DFT results

r2SCAN+rVV10 gives Sr2CuAu3Sb4 (P-4m2) a reflectance at a wavelength of 450 nm of 49 %, a reflectance at a wavelength of 550 nm of 47 %, a reflectance at a wavelength of 633 nm of 45 % and a reflectance at a wavelength of 650 nm of 44 %. r²SCAN predicts that Ta2IrPd (P4/mmm) has an optical absorption per unit volume of a small spherical particle in water between 400 and 700 nm of 13 μm²/μm³ and an optical absorption per unit volume of a small spherical particle in water between 700 and 1350 nm of 4.5 μm²/μm³. r²SCAN gives AgW3O9F (Cc) an effective mass of holes at 19° to the c-axis of 3.9 m_e, a b-axis hole mass m_h,b of 5.1 m_e and a hole effective mass at 19 degrees from the direction perpendicular to the bc plane of 7.4 m_e. r²SCAN predicts that La2Ni9Zn (Cmmm) has a Zn 3d orbital occupancy per atom of 9.9 and an occupied Zn 3d band centre relative to E_F of -7.35 eV. r²SCAN predicts that Y5RhGa2 (Pbam) has a formation energy per atom of -0.63 eV per atom. r²SCAN predicts that ZrRh5Zn2 (I4/mmm) has a spectral width of the hyperbolic regime of 0.00 eV and an absorptive part ε_2 of the interband dielectric function averaged from 800 to 2500 nm of 51. HSE gives CdAlBiTe (R3m) a calculated band gap E_g of 0.65 eV. r²SCAN gives Ta2Co2Pd (P4/mbm) a total DOS at the Fermi energy calculated with SOC of 0.41 per eV per atom. r2SCAN+rVV10 predicts that C10H12Br2CuN4O2 (P-1) has a magnitude of the O quadrupole coupling constant of 10.4 MHz, a highest ν_NQR(O) of 2.95 MHz, a bromine electric field gradient (V_zz) of 26.6 ×10²¹ V/m², an asymmetry parameter of the electric field gradient at Br of 0.35, a magnitude of the Br quadrupole coupling constant of 198 MHz and a highest ν_NQR(Br) of 101 MHz. r²SCAN gives Nb2InC MAX phase an absorptive part of the interband relative permittivity at 0.5 eV of 23, an absorptive part of the interband relative permittivity at 0.75 eV of 25, an absorptive part of the interband relative permittivity at 1 eV of 41, an absorptive part of the interband relative permittivity at 1.25 eV of 20, an absorptive part of the interband relative permittivity at 1.5 eV of 14 and an absorptive part of the interband relative permittivity at 2 eV of 17. r2SCAN+rVV10 shifted to the HSE06 gap gives RbGaHfBr6 (P-31c) a n_o(589 nm) of 2.09 and an index of refraction for c-polarized light (589 nm) of 1.92. r2SCAN+U gives Na2FeInO4 (P2/m) an average on-site plus induced spin moment μ_s per Fe of 5 Bohr magnetons. r2SCAN+rVV10 gives Nb3Te5 (P1) a total DOS at the Fermi energy calculated with SOC of 0.25 per eV per atom. r²SCAN predicts that ordered ScHf0.5Zr0.5As2 (P2/m) has a Drude plasma energy ħΩ_p of 4.83 eV, a r.m.s. Fermi speed of 6.59 ×10⁵ m/s, an interconnect figure of merit ρλ of 14.7 ×10⁻¹⁶ Ω m², a lowest free-carrier plasma energy of 4.55 eV, a highest plasma frequency ω_p in any direction of 5.01 eV and a ρ × λ (best axis) of 13.8 ×10⁻¹⁶ Ω m². r2SCAN+rVV10 gives Ca2PbSnTe4 (I4/mmm) a formation energy per atom of -1.15 eV per atom. r²SCAN gives BaAgGaGe2 (I-4m2) a magnitude of the Ge quadrupole coupling constant of 43.8 MHz and a highest ν_NQR(Ge) of 7.29 MHz. r²SCAN gives ferroelectric RbH2PO4 a hull distance of 0.0 meV/atom, an atomization energy per atom of 4.48 eV per atom and a density of 2.85 g/cm3. Experimentally, RbH2PO4 (tetragonal, I-42d) has a density of 2.8 g/cm³ (single crystal, 298 K). r²SCAN predicts that Sc3SnSe2 (Immm) has a PDOS(E_F) of scandium 3d orbitals per eV per atom of Sc of 0.62, a PDOS(E_F) of tin 5s orbitals per eV per atom of Sn of 0.004, a PDOS(E_F) of tin 5p orbitals per eV per atom of Sn of 0.16 and a PDOS(E_F) of selenium 4p orbitals per eV per atom of Se of 0.051. r²SCAN gives Pd4Zn3 (R-3) a DOS(E_F) of 0.39 per eV per atom. r²SCAN gives YAu2Sb (I4/mmm) a CIE L* of 82, a CIE a* of 1, a CIE b* of 4 and a CIELAB chroma of 4. r²SCAN predicts that Ba3SrRe2N6 (P-3m1) has a splitting of the top two valence bands of 0.34 eV. r2SCAN+rVV10 predicts that PuSnCl5 (P21/m) has an a-axis hole mass m_h,a of 18 m_e. r²SCAN gives Co4SnSe8 (F-43m) a splitting of the top two valence bands of 0.00 eV. r²SCAN predicts that HfTi2AlN (Cmcm) has an absorptive part of the interband relative permittivity at 3 eV of 14 and an absorptive part of the interband relative permittivity at 5 eV of 7.7. r2SCAN+U predicts that CoAlF6 (P-1) has a 24 component of the elastic stiffness tensor in Voigt notation of 35.9 GPa, a 25 component of the elastic stiffness tensor in Voigt notation of -2.2 GPa, a 26 component of the elastic stiffness tensor in Voigt notation of -8.8 GPa, a 34 component of the elastic stiffness tensor in Voigt notation of -2.3 GPa, a 35 component of the elastic stiffness tensor in Voigt notation of 2.4 GPa and a 36 component of the elastic stiffness tensor in Voigt notation of -3.6 GPa. r²SCAN predicts that MgPt2 (C2/m) (remark: metallic, and in good metals electrons carry most of the heat) has a B/G of 2.39, a v_l of 4.32 km s⁻¹, a shear wave velocity of 2.24 km s⁻¹, an average sound velocity of 2.50 km s⁻¹, a Debye temperature T_D of 300 K and a minimum lattice thermal conductivity of 0.79 W/(m·K). r2SCAN+U predicts that jarosite-type KFe3(SeO4)2(OH)6 has a K 3p orbital occupancy per atom of 6.0, a normalized first moment of the occupied K 3p projected density of states about the VBM of -11.19 eV, a Fe 3d orbital occupancy per atom of 5.6, a normalized first moment of the occupied Fe 3d projected density of states about the VBM of -6.10 eV, a H 1s orbital occupancy per atom of 0.3 and a normalized first moment of the occupied H 1s projected density of states about the VBM of -6.18 eV. r²SCAN predicts that NbNi14Sb (P4/mmm) has a logarithmic volume derivative of the magnetic moment of 1.30 and a bulk modulus of elasticity of 208 GPa. r²SCAN gives Rh2VAl (P4/mmm) a d_NN(Rh–Al) of 2.57 Å and a d_NN(Rh–V) of 2.65 Å. r²SCAN predicts that BaV2O6 (P-31m) has a splitting of the top two valence bands of 0.42 eV. r²SCAN gives Ti5Al2Sn (I4/mcm) a DOS(E_F) of 0.77 per eV per atom. r2SCAN+rVV10 predicts that K3Tl3CdI8 (R-3m) has a hull distance of 44 meV/atom, an atomization energy per atom of 2.59 eV per atom, a density of 4.64 g/cm3 and a formation energy per atom including spin-orbit coupling of -1.030 eV per atom.